DFT results

nitrogen substituting for oxygen in amorphous indium gallium oxide with In:Ga = 2:1, in place of an O atom that had two Ga neighbors at 1.92 and 1.94 Å and one In neighbor at 2.06 Å by HISS (remark: a learned potential made the glass; not checked against measurements, and a related check on crystals missed; a single hole may be bound too weakly; one site in one model) => transition level below conduction band (+1/0) 0.35 eV, transition level below conduction band (0/-1) 0.56 eV, transition level above valence band (+1/0) 2.96 eV, transition level above valence band (0/-1) 2.76 eV
missing oxygen atom in a low-density amorphous InGaZnO₄ network of 5.24 g/cm³, 168-atom supercell, sample 7 by DFT (r2SCAN) (remark: a learned potential made the glass; not checked against measurements; the RPA puts such levels lower in energy) => transition level below conduction band (+2/0, between each charge's most stable site) -0.10 eV
oxygen vacancy (V_O) in amorphous indium gallium zinc oxide with In:Ga:Zn = 5:1:3, 3-site average, 3 In + 1 Zn around O by hybrid DFT (HSE06) (remark: a learned potential made the glass; not checked against measurements; the RPA puts such levels lower in energy; leaves out sites that trap nothing; some of its traps are shallow in r2SCAN, and may ionise in a larger cell) => transition level below conduction band (+2/0, with both charges kept at one site) -0.20 eV
chlorine substituting for oxygen in amorphous gallium zinc oxide with Ga:Zn = 1:2, oxygen site, original nearest neighbors: Ga 1.89 Å, Zn 1.96 Å, Zn 2.01 Å, Zn 2.02 Å by DD-PBE0 (remark: a learned potential made the glass; not checked against measurements; one site in one model; the ion has left its site, so it's more like an interstitial near a neutral vacancy; includes a lasting rearrangement of the glass) => transition level below conduction band (+1/-1) 0.06 eV
nitrogen substituting for oxygen in amorphous indium zinc oxide with In:Zn = 1:2, O site, first shell in the undefected cell: 2 Zn at 1.95, 1.98 Å + 2 In at 2.17, 2.28 Å by HSE06 (relaxed in HSE06) (remark: a learned potential made the glass; not checked against measurements, and a related check on crystals missed; the RPA puts such levels lower in energy; one site in one model) => transition level below conduction band (+1/-1) 0.39 eV
N on O's site in amorphous In-Ga-Zn oxide (In:Ga:Zn = 2:3:1), at an O site originally bonded to Ga at 1.91 Å, Zn at 1.95 Å, Zn at 1.98 Å, In at 2.20 Å by HSE06 (relaxed in HSE06) (remark: a learned potential made the glass; not checked against measurements, and a related check on crystals missed; one site in one model; includes a lasting rearrangement of the glass) => transition level below conduction band (+1/0) 0.80 eV, transition level above valence band (+1/-1) 1.70 eV, transition level above valence band (+1/0) 2.04 eV
O interstitial in an amorphous In-Zn mixed oxide (In:Zn = 1:5 by moles of metal), at a site where it rests at charge 0 as a peroxide ion, with O bonded to In at 2.16 Å, In at 2.21 Å, and O bonded to Zn at 1.97 Å, Zn at 2.00 Å by hybrid DFT (HSE06) (remark: a learned potential made the glass; not checked against measurements, and a related check on crystals missed; a single hole may be bound too weakly; one site in one model; a lower form of another sort isn't counted) => transition level below conduction band (0/-1) 0.42 eV, transition level below conduction band (-1/-2) 1.11 eV, transition level above valence band (0/-1) 1.55 eV, transition level above valence band (-1/-2) 0.86 eV
interstitial O in amorphous Ga-Zn oxide (Ga:Zn = 2:1), at a site where it rests at charge 0 as a peroxide ion, with O bonded to Ga at 2.04 Å, Ga at 2.21 Å, and O bonded to Zn at 1.94 Å, Ga at 2.03 Å by DFT (r2SCAN) (remark: a learned potential made the glass; not checked against measurements, and a related check on crystals missed; the RPA puts such levels lower in energy; one site in one model) => transition level below conduction band (0/-2) 1.48 eV
self-trapped holes (a peroxide at charge +2) in amorphous In-Ga-Zn oxide (In:Ga:Zn = 2:1:1), mean over sites at the top of the valence band by HSE06 (relaxed in HSE06) (remark: a learned potential made the glass; not checked against measurements, and a related check on crystals missed) => transition level below conduction band (+2/0) 1.41 eV, transition level below conduction band (+2/+1) 1.08 eV, transition level below conduction band (+1/0) 1.74 eV, transition level above valence band (+2/0) 0.97 eV, transition level above valence band (+2/+1) 1.30 eV, transition level above valence band (+1/0) 0.64 eV
one N atom replacing one O atom in amorphous In-Ga-Zn oxide (In:Ga:Zn atomic ratio 3:2:1), oxygen position formerly bound to one gallium (1.84 Å) and two indium atoms (2.08, 2.11 Å) by DD-PBE0 (remark: a learned potential made the glass; not checked against measurements, and a related check on crystals missed; one site in one model) => transition level below conduction band (+1/-1) 0.73 eV, transition level above valence band (+1/-1) 2.59 eV
Mg_B in free-standing monolayer h-BN by dielectric-dependent range-separated hybrid r²SCAN (remark: the conduction band edge is a weakly bound state; such values missed their lab check) => transition level below conduction band (+1/0) 6.55 eV, transition level below conduction band (0/-1) 4.57 eV
oxygen vacancy (V_O) in amorphous indium gallium zinc oxide with In:Ga:Zn = 1:2:1, 171-atom supercell, sample 5 by HSE06 (relaxed in HSE06) (remark: a learned potential made the glass; not checked against measurements; the RPA puts such levels lower in energy; corrected for the glass's own relaxation) => transition level below conduction band (+2/0, between each charge's most stable site) 0.32 eV
interstitial H in amorphous In-Ga-Zn oxide (In:Ga:Zn = 1:1:4), 156-atom sample no. 6 by DD-PBE0 (remark: a learned potential made the glass; not checked against measurements) => transition level below conduction band (+1/-1, between each charge's most stable site, counting only the hydride at -1) -0.44 eV, transition level below conduction band (+1/-1, between each charge's most stable site) -0.32 eV
oxygen interstitial defect in amorphous In-Ga-Zn oxide of metal composition In:Ga:Zn = 1:4:1, site where it relaxes to a peroxide ion in the 0 charge state, with one O coordinated to In at 2.19 and 2.19 Å and the other to Ga at 1.87 Å and In at 2.27 Å by DD-PBE0 (remark: a learned potential made the glass; not checked against measurements, and a related check on crystals missed; a single hole may be bound too weakly; one site in one model; includes a lasting rearrangement of the glass; a lower form of another sort isn't counted) => transition level below conduction band (0/-1) 1.46 eV, transition level below conduction band (-1/-2) 2.28 eV, transition level above valence band (0/-1) 2.49 eV, transition level above valence band (-1/-2) 1.67 eV
vacant O site in amorphous In–Ga oxide (In:Ga = 1:2), 180-atom supercell, sample 4 by DD-PBE0 (remark: a learned potential made the glass; not checked against measurements; corrected for the glass's own relaxation) => transition level below conduction band (+2/0, between each charge's most stable site) 0.27 eV
nitrogen substituting for oxygen in amorphous indium zinc oxide with In:Zn = 1:1, site-averaged value by HISS (remark: a learned potential made the glass; not checked against measurements, and a related check on crystals missed) => transition level below conduction band (+1/-1) 0.90 eV, transition level above valence band (+1/-1) 1.96 eV
oxygen interstitial defect in amorphous In-Ga-Zn oxide of metal composition In:Ga:Zn = 4:2:3, at a site where it rests at charge 0 as a peroxide ion, with O bonded to Ga at 1.89 Å, Zn at 2.09 Å, and O bonded to Ga at 2.05 Å, Zn at 2.25 Å, In at 2.40 Å by HSE06 (relaxed in HSE06) (remark: a learned potential made the glass; not checked against measurements, and a related check on crystals missed; the RPA puts such levels lower in energy; one site in one model) => transition level below conduction band (0/-2) 0.56 eV
interstitial O₂ molecule in a-InZnO with In:Zn = 5:1, site beside a cavity, triplet O₂ when q = 0, no metal–O bond at either end by HISS (remark: a learned potential made the glass; not checked against measurements, and a related check on crystals missed; one site in one model) => transition level below conduction band (0/-2) 0.47 eV, transition level below conduction band (0/-1) 0.58 eV, transition level below conduction band (-1/-2) 0.36 eV